DFT results

HSE06 ΔSCF on r²SCAN+rVV10 geometries run on (101) surface of α-cristobalite SiO2 with a single-silanol density of 4.9 nm⁻², O atom (in C2H8GaHfO3; bonded to H and Hf; accepting an H bond from O) of the adsorbed product of the step Hf-O-H* + GaMe3 → Hf-O-GaMe2* + CH4 (earlier: HfCl4 binds at O-H and loses Cl as HCl, then H2O replaces the grafted group's Cl with OH, releasing HCl (three times)), surface coverage 0.61 nm⁻² (remark: its lab check passed, but had no case like this; the product may have lower forms) finished: O 1s binding energy (referenced to the vacuum level of the adsorbate-free surface, calibrated to one measured line) = 537.73 eV, O 1s binding energy shift relative to the substrate peak = -0.22 eV
PBEsol ΔSCF on r²SCAN+rVV10 geometries run on bare monoclinic HfO2(001), surface O atom (bonded to H and Hf; 0.5 Å above the adsorbate-free surface's top heavy atom) beside reacted EtOH (split into C2H5O (on Hf) and H (on O)), coverage 0.95 per nm² (remark: its lab check passed, but had no case like this; the surface is metastable, as it has a lower form; other products may be lower) finished: O 1s binding energy (referenced to the vacuum level of the adsorbate-free surface, calibrated to one measured line) = 536.71 eV, O 1s binding energy shift relative to the substrate peak = 0.53 eV
HSE06 ΔSCF on r²SCAN+rVV10 geometries run on hydroxylated α-Al2O3 (0001) facet with bridge-bonded OH at a surface concentration of 15.3/nm², surface O atom (bonded to 2 Al, and to Al of the adsorbate; accepting an H bond from O; level with the adsorbate-free surface's top heavy atom) beside reacted AlMe (turned into CH4Al (with H from the slab, on O)), surface coverage 0.73 nm⁻² (remark: its lab check passed, but had no case like this; other products may be lower) finished: O 1s binding energy (referenced to the vacuum level of the adsorbate-free surface, calibrated to one measured line) = 534.06 eV, O 1s binding energy shift relative to the substrate peak = -0.10 eV